First-principles data

Calculations on Rh₂SeSBr₂ (#8) with r2SCAN + SOC yield a VB spin splitting of 16 meV, a conduction band spin-splitting energy of 0.00 meV and a coefficient α of the linear-in-k spin splitting in the conduction band of 0.15 eV Å.
With r2SCAN+rVV10 shifted to the HSE06 gap, we obtain for magnesium mercury telluride (MgHg₂Te₃) (#36) a calculated offset of the absorption onset above the band gap of 0.06 eV, a direct absorption onset at α = 10 μm⁻¹ of 2.37 eV, an α_dir(589 nm) of 7.4 per μm and a photovoltaic efficiency limit of a 0.5 μm film from direct optical transitions of 31.0 %.
With r²SCAN, we obtain for the Mg-Co-Sn compound Mg₈CoSn₂ (#12) a number of 3d electrons per cobalt atom in filled states of 8.1, an occupied Co 3d band centre relative to EF of -1.93 eV, a number of 5s electrons per tin atom in filled states of 1.8, an occupied Sn 5s band centre relative to EF of -7.66 eV, a number of 5p electrons per tin atom in filled states of 4.4 and an occupied Sn 5p band centre relative to EF of -2.79 eV.
With r²SCAN, we obtain for Sc₂CBi (#166) a ρ × λ (worst axis) of 141 ×10⁻¹⁶ Ω m².
With r2SCAN+rVV10, we obtain for lanthanum actinium thorium phosphide (LaAc₂ThP₄) (#10) a Bader partial charge averaged over La sites of 1.69 e, a Bader partial charge averaged over Ac sites of 1.80 e, a Bader partial charge averaged over Th sites of 2.03 e and a Bader partial charge averaged over P sites of -1.83 e.
With r²SCAN, we obtain for LaCrO₄Br (#12) a valence-band separation Ev1 − Ev2 of 0.59 eV.
Calculations on the Zr-Ag-In compound Zr₅AgIn₄ (#123) with r²SCAN yield a shortest Zr–Ag distance of 3.01 Å, a shortest Zr–In distance of 3.12 Å, a distance between nearest indium atoms of 3.14 Å and a distance between nearest zirconium atoms of 3.14 Å.
Calculations on RhTi2Se4 (C2/m) with r²SCAN yield a net magnetic moment μ of 0.0 μB per atom.